First-principles data

Formula, Space group, Case, Theory, Remark, Result, lab value
monoclinic ThTi2O6 (thorium titanate), C2/m, -, r²SCAN, -, E_f -3.62 eV atom⁻¹, "formation enthalpy -3095 kJ/mol (monoclinic (thorutite), 298 K)"
Sm2YbCF4, R-3m, -, r²SCAN, 4f moments left out; the magnetic order is undecided, net magnetic moment μ 0.03 μ_B/atom, -
"0.7 µm of GaP, doped to 5e15 cm⁻³", -, -, VASP (mBJ), -, breakdown voltage 39.8 V; electron ionization threshold E_th 3.45 eV, -
(210)-oriented cubic PaLiO3 surface, Pm-3m, another termination, r²SCAN, perhaps lowered by a distortion, surface energy per unit area 0.62 J/m^2, -
"Si: the Si(001) surface with 1 Ge, 1 O, 1 Si and 3 H added, structure 0a4031", -, -, our DFT code (PBEsol), -, energy relative to the initial configuration -3.27 eV, -
SrSiO3, Pm-3m, P on Si's site, "the study of a defect (r²SCAN, against HSE06's band edges)", -, defect formation energy at mid-gap under the most favorable growth conditions 2.43 eV, -
"GaAs with 25% AlAs, doped with 10^18.8 cm⁻³ Be, grown at 400 °C with anion share 0.55 and 10^−1 bar of hydrogen, annealed at 400 °C", -, -, VASP (PBEsol), "in holes, at the solubility limit", log10 of the maximum achievable doping in cm⁻³ 19.92, -
monoclinic Rb2SiS3, C2/m, -, HSE, -, computed smallest direct gap 4.00 eV, -